{"formula": "Lu6Se5", "sg": "No. 12", "xc": "PET-MAD-S 1.6 (machine-learned potential)", "formation energy per atom [eV per atom]": -1.71}
{"formula": "AuC2N3", "sg": "Cmcm", "xc": "r2SCAN", "remark": "doubtful", "formation energy per atom [eV per atom]": 0.36}
{"formula": "MnTaSc2", "sg": "No. 44", "xc": "PET-OMat-S (machine-learned potential)", "formation energy per atom [eV per atom]": 0.03}
{"formula": "LiMgPtSb", "sg": "F-43m", "xc": "HSE06", "formation energy per atom [eV per atom]": -0.73}